Calculated properties

Compound; Space group; Functional; Result
VNiSi; Pnma, orthorhombic; r2SCAN meta-GGA; "rms vibrational amplitude of Si in the a direction at 298 K 0.065 Å; rms vibrational amplitude of Si in the b direction at 298 K 0.061 Å; u_rms of Si along c at 298 K 0.064 Å"
Gd3CuSnS7; P6_3, hexagonal; r2SCAN meta-GGA; "u_rms of S along c at 298 K 0.103 Å; root mean square atomic displacement (S, ⊥ c, 298 K) 0.094 Å"
Ba3MgIr2O9; P-3m1, trigonal; r2SCAN meta-GGA; "u_rms of O along c at 298 K 0.082 Å; root mean square atomic displacement (O, ⊥ c, 298 K) 0.082 Å"
LaOS; Cmce; r2SCAN meta-GGA; "rms vibrational amplitude of S in the a direction at 298 K 0.097 Å; rms vibrational amplitude of S in the b direction at 298 K 0.100 Å; u_rms of S along c at 298 K 0.101 Å"
HfFe6Ge6; P6/mmm, hexagonal; r2SCAN meta-GGA; "u_rms of Hf along c at 298 K 0.070 Å; root mean square atomic displacement (Hf, ⊥ c, 298 K) 0.065 Å; u_rms of Fe along c at 298 K 0.063 Å; root mean square atomic displacement (Fe, ⊥ c, 298 K) 0.065 Å; u_rms of Ge along c at 298 K 0.062 Å; root mean square atomic displacement (Ge, ⊥ c, 298 K) 0.077 Å"
BaIn2P2; P2_1/m, monoclinic; r2SCAN+rVV10; "rms vibrational amplitude of Ba in the a direction at 298 K 0.108 Å; rms vibrational amplitude of Ba in the b direction at 298 K 0.097 Å; u_rms of Ba along c at 298 K 0.118 Å; rms vibrational amplitude of In in the a direction at 298 K 0.100 Å; rms vibrational amplitude of In in the b direction at 298 K 0.098 Å; u_rms of In along c at 298 K 0.099 Å"
BaCa(HPO4)2; P2_1/c, monoclinic; r2SCAN meta-GGA; "rms vibrational amplitude of O in the a direction at 298 K 0.112 Å; rms vibrational amplitude of O in the b direction at 298 K 0.101 Å; u_rms of O along c at 298 K 0.111 Å"
ZrIr3B4; P63/m; r2SCAN meta-GGA; "u_rms of Zr along c at 298 K 0.055 Å; root mean square atomic displacement (Zr, ⊥ c, 298 K) 0.054 Å; u_rms of Ir along c at 298 K 0.054 Å; root mean square atomic displacement (Ir, ⊥ c, 298 K) 0.055 Å; u_rms of B along c at 298 K 0.075 Å; root mean square atomic displacement (B, ⊥ c, 298 K) 0.077 Å"
BaIn2Si3O10; P2_1/m, monoclinic; r2SCAN meta-GGA; "rms vibrational amplitude of Si in the a direction at 298 K 0.064 Å; rms vibrational amplitude of Si in the b direction at 298 K 0.067 Å; u_rms of Si along c at 298 K 0.065 Å; rms vibrational amplitude of O in the a direction at 298 K 0.087 Å; rms vibrational amplitude of O in the b direction at 298 K 0.090 Å; u_rms of O along c at 298 K 0.089 Å"
Ba2AlGeP; P21/m; r2SCAN+rVV10; "rms vibrational amplitude of Ba in the a direction at 298 K 0.134 Å; rms vibrational amplitude of Ba in the b direction at 298 K 0.110 Å; u_rms of Ba along c at 298 K 0.113 Å; rms vibrational amplitude of Al in the a direction at 298 K 0.108 Å; rms vibrational amplitude of Al in the b direction at 298 K 0.111 Å; u_rms of Al along c at 298 K 0.118 Å"
CaAlF5; P21/c; r2SCAN meta-GGA; "rms vibrational amplitude of Ca in the a direction at 298 K 0.085 Å; rms vibrational amplitude of Ca in the b direction at 298 K 0.084 Å; u_rms of Ca along c at 298 K 0.082 Å; rms vibrational amplitude of Al in the a direction at 298 K 0.077 Å; rms vibrational amplitude of Al in the b direction at 298 K 0.079 Å; u_rms of Al along c at 298 K 0.075 Å"
Gd(OH)2Cl; P2_1/m, monoclinic; r2SCAN meta-GGA; "rms vibrational amplitude of H in the a direction at 298 K 0.173 Å; rms vibrational amplitude of H in the b direction at 298 K 0.189 Å; u_rms of H along c at 298 K 0.136 Å; rms vibrational amplitude of Cl in the a direction at 298 K 0.124 Å; rms vibrational amplitude of Cl in the b direction at 298 K 0.102 Å; u_rms of Cl along c at 298 K 0.103 Å"